First-principles data

B2 WMo (No. 221), +1% (001) biaxial strain by optB88-vdW -> volume per atom 16.1 Å³/atom